Simulation summary

We ran GFN1-xTB (tight binding) on Pb replacing Ge (site 4 of 12) in Ge3Si in R3m (1 in every 36 substituted) and found that its calculated gap between filled and empty levels is 0.000 eV.

We ran r2SCAN+rVV10 on the (100) surface of Y2Ge5 in Pmmn (5.8 Å film) (remark: doubtful) and found that its density of states within about 0.2 eV of the Fermi level is 0.611 states/eV per atom.

We ran PET-OMat-S (machine-learned potential) on Bi2Zn2Ba in P-3m1 and found that its bulk modulus is 32 GPa.

When Ti2GeWC4 in Cm is calculated with r2SCAN, the volume is 12.8 Å³/atom.